Computed values

magnesium indium aluminum telluride MgInAlTe₄ [I4̄], hafnium substitutional on indium (Hf_In), substitution level 1/5 by DFT (r2SCAN) -> substitution energy E_sub 0.5 eV
Y2PtSi3 [P6/mmm], Zn substituting for Si, 1 in 12 by hybrid DFT (HSE06) (remark: doubtful: it includes the strain energy of another functional's geometry) -> substitution energy E_sub 0.9 eV
Mg-Ir-Bi compound Mg₆IrBi₂ [P31m], manganese substitutional on iridium (Mn_Ir), substitution level 1/6 by MACE-MPA-0 (machine-learned potential) -> substitution energy E_sub 2.3 eV
δ′-niobium nitride [P6₃/mmc], selenium substitutional on nitrogen (Se_N), substitution level 1/18 by vdW-DF3-opt1 -> substitution energy E_sub 5.9 eV